Computed values

compound & symmetry & theory & result \\
\hline
Cu1 Ni6 Rh1 & Fmmm & DFT-r2SCAN & rhodium site moment 0.74 μ_B; copper site moment 0.06 μ_B \\
C2 Cu1 S1 Ti4 & P-6m2 & DFT-r2SCAN & copper site moment 0.08 μ_B \\
Ba3 O9 Os1 Ru2 & R-3m & DFT-r2SCAN & ruthenium site moment 0.58 μ_B; osmium site moment -0.92 μ_B \\
Mn4Fe2SnSi & P-4m2 & DFT-r2SCAN & tin site moment 0.05 μ_B \\